Task: estimate the HSE06 on r²SCAN geometries result for a Ga atom (bonded to 4 O; 3.55 Å from the defect) at an O vacancy holding one H (charge -1; as H on metal; the missing O was bonded to 2 In and 1 Ga; nearest metals Ga at 2.0 Å, In at 2.6 Å, In at 2.9 Å, Ga at 2.9 Å and Zn at 3.3 Å) in InGaZnO$_{4}$ (amorphous, low density, 5.53 g/cm³) (remark: such values missed their lab check; a learned potential made the glass; metals trap two of the electrons, and in HSE06 such forms are almost never as stable as charge +1).
Answer: C_Q(⁷¹Ga) 22.7 MHz